DFT results

PBEsol on r2SCAN geometries predicts that zirconium impurity atoms dissolved in AlRh in Pm3̄m (rich limits from the elemental reference phases or the onset of spontaneous vacancy formation, neglecting secondary compound phases) (remark: the same calculation in r2SCAN missed its lab check; may not be converged with the cell's size; this route is in doubt) has an activation energy for Rh-vacancy-mediated diffusion at equilibrium under Rh-rich conditions, referenced to the most stable site of 9.77 eV and an Al-rich equilibrium activation enthalpy of diffusion via V_Rh, with its most stable site as the zero of energy of 3.96 eV.